Calculated properties

crystal & space group & case & functional & remark & result \\
\hline
α-Al2O3 & R-3c & Hf on Al's site next to interstitial O, in its lowest form at each charge & r²SCAN & not checked against measurements & relaxation volume (charge +1, Fermi level at the valence band top) 19.4 Å³; relaxation volume (charge +1, Fermi level at the conduction band bottom) 27.4 Å³; slope of the formation energy with tensile biaxial strain in the (001) plane (charge +1, Fermi level at the valence band top) -450 meV/%; slope of the formation energy with tensile strain under uniaxial stress along [100] (charge +1, Fermi level at the valence band top, minimum over orientations) -294 meV/%; slope of the formation energy with tensile strain under uniaxial stress along [100] (charge +1, Fermi level at the valence band top, maximum over orientations) -42 meV/% \\
m-hafnium oxide & - & Nb-Si pair (Nb(Hf)–Si(Hf)), μ_tot(q = +2) = 1 μB, μ_tot(q = +1) = 0 μB & HSE06 + one-dimensional multiphonon theory & the same atoms are lower as another defect; the host also self-traps holes; such values missed their lab check badly, and real capture can be far faster & direct multiphonon capture cross-section at 300 K (hole capture at charge +1) 2.1e-19 cm²; direct multiphonon capture cross-section at 150 K (hole capture at charge +1) 5.3e-21 cm²; direct multiphonon capture cross-section at 450 K (hole capture at charge +1) 1.3e-18 cm²; direct multiphonon capture coefficient at 300 K (hole capture at charge +1) 1.4e-12 cm³/s; activation energy of the capture cross-section near 300 K (hole capture at charge +1) 0.13 eV \\
reaction H2O* + O* → 2 OH* on Ru/Si-terminated CsCl-type RuSi(110) precovered with 14.4 Si per nm² & - & periodic surface cell of 0.97 square nanometres & r2SCAN+rVV10//rev-vdW-DF2 & the same calculation in rev-vdW-DF2 missed its lab check on clean surfaces' barriers; the surface itself rearranges; an adsorbed state may be short-lived & reverse activation barrier from the separately adsorbed products 0.73 eV \\
rhombohedral perovskite lanthanum aluminate & - & Gd atom occupying a La lattice site (Gd(La)), under the most favourable growth conditions for the dopant, Δμ_Gd = -1.08 eV and Δμ_La = -1.12 eV relative to the elemental phases & r2SCAN with HSE06 band edges & a lower state may be missing; the guest's 4f shell is frozen; not checked against measurements & formation energy with Fermi level at valence band top (charge 0) 0.22 eV; formation energy with Fermi level in mid gap 0.22 eV \\
a single Mg adatom at an A step (with a square microfacet) of Mg(0001) & - & - & transition-state theory on RPBE with r2SCAN+rVV10's prefactor & the same calculation in r2SCAN+rVV10 missed its lab check on barriers & rate per path of hopping along the step's foot (25 °C) 7.1e+08 s⁻¹; rate per path of hopping along the step's foot (100 °C) 4e+09 s⁻¹; rate per path of hopping along the step's foot (250 °C) 2.8e+10 s⁻¹; rate per path of hopping along the step's foot (400 °C) 8.3e+10 s⁻¹ \\
1T-HfSe₂ (monolayer, free-standing), defect: Pd adatom & - & - & r2SCAN+rVV10 & not checked against measurements & binding energy of the free neutral atom to the sheet (positive if bound) 3.63 eV \\
H diffusion along the coincidence-site-lattice interface between Cu(111) and Ti(0001) & - & 4:3 coincidence cell, rotation angle 30°, Ti strained by -0.6% and -0.6% & RPBE & the same calculation in r2SCAN missed its lab check; an idealized interface; the defect probably lies lower away from the interface & activation energy including any defect formation (along [-101]) 0.35 eV; activation energy including any defect formation (along [1-21]) 0.35 eV; activation energy in the easiest direction minus the bulk's 0.04 eV; activation energy in the easiest direction minus the bulk's, plus the segregation energy -0.69 eV \\
molybdenum mononitride & Pnma & Zn diffusion via vacancies, on the Mo site, paired with a V_Mo, axes b < c < a & r²SCAN & this method missed its lab check; the perfect host can distort, which makes this less sure; a structure wasn't relaxed in its final electronic state & activation energy of diffusion at a fixed vacancy concentration 2.46 eV \\
amorphous 5:1:3 indium-gallium-zinc oxide & - & O atom (neighbours Ga at 1.81 Å (which has 3 O), Zn at 1.97 Å (4 O), In at 2.09 Å (6 O); 1.98 Å from the defect) at an O vacancy holding one H (charge -1; as H on metal; the missing O was bonded to 1 In, 1 Ga and 1 Zn; nearest metals Zn at 1.5 Å, In at 2.1 Å, Ga at 2.5 Å, Zn at 3.3 Å and Zn at 3.4 Å) & LAK on r2SCAN geometries & such values missed their lab check; a learned potential made the glass; it may ionize in a larger cell; metals trap two of the electrons, and in HSE06 such forms are almost never as stable as charge +1 & quadrupole coupling C_Q of ¹⁷O 3.58 MHz; field-gradient asymmetry η 0.46 \\
initially bare 4H-SiC(112̄0) after adsorption of 14.9 H per nm² & - & removal of one surface atom as SiH4(g), in-plane supercell area: 1.07 nm2 & HSE06//r2SCAN+rVV10 & not checked against measurements; an upper bound & removal energy (at the easiest site found, with any ligands taken from the surface) 7.60 eV \\
sphalerite-type GaN with Li and P occupying 4.17% and 4.17% of the cation sublattice, respectively & - & unstressed, disorder represented by a single Ga₄₄Li₂P₂N₄₈ quasirandom cell & r2SCAN+rVV10 & not checked against measurements & lattice constant a 4.473 Å \\
wurtzite aluminum nitride & P6₃mc & Mg-vacancy pair (Mg(Al)–V(N)), charge +1, spin 1/2, about Cs symmetry, nucleus: N with 4 Al at 1.84 to 1.92 Å, 1.84 Å from the atom with the most spin, mean of 2 alike & PBEsol on HSE06 geometries & - & isotropic ¹⁴N hyperfine coupling a 4.07 MHz; axial ¹⁴N hyperfine coupling b (A∥ = a + 2b) 1.22 MHz; quadrupole coupling eQVzz/h of ¹⁴N 0.33 MHz; net spin on the atom (in its Voronoi cell) 0.025 electrons \\
Ga₂O₃ in the amorphous phase & - & O atom (neighbours Ga at 1.81 Å (which has 4 O), Ga at 1.82 Å (4 O), Ga at 1.92 Å (3 O); 3.01 Å from the defect) at an O vacancy (charge 0; the missing O was bonded to 3 Ga; nearest metals Ga at 1.6 Å, Ga at 1.6 Å, Ga at 2.7 Å, Ga at 3.1 Å and Ga at 3.6 Å) & r²SCAN & not checked against measurements; a learned potential made the glass; with the core hole its sign may differ & initial-state O 1s binding-energy shift (relative to its element's mean in the defect-free film) -0.05 eV; initial-state O 1s binding-energy shift (relative to the same atom without the defect) -0.52 eV \\
amorphous In-Ga-Zn oxide (In:Ga:Zn = 2:1:2) & - & Ga atom (bonded to 4 O; 3.57 Å from the defect) at an O vacancy holding one H (charge +1; as H on metal; the missing O was bonded to 2 In and 1 Zn; nearest metals In at 2.0 Å, Zn at 2.1 Å, In at 2.1 Å, Zn at 2.9 Å and Ga at 3.6 Å) & HSE06 on r2SCAN geometries & such values missed their lab check; a learned potential made the glass & quadrupole coupling C_Q of ⁷¹Ga -19.1 MHz \\
pristine Co(0001) & - & band of the antisymmetric Hf-Cl stretch of Cl bonded to Hf (one mode per cell) at the reacting site after the step HfCl4 → HfCl3* + Cl*, slab model with a cell area of 0.8 nm² & rev-vdW-DF2 & the product may have lower forms & mean length of the stretching bonds 2.369 Å \\
layered hexagonal BeO alloyed with Zn (50% of the cation sublattice), flat layers imposed & - & unstressed, disorder represented by a single Be₂₄Zn₂₄O₄₈ quasirandom cell & HSE06 on r2SCAN+rVV10 geometries & not checked against measurements & highest filled level relative to the wurtzite phase's (aligned at the anions) 0.11 eV; lowest empty level relative to the wurtzite phase's (aligned at the anions) -0.13 eV \\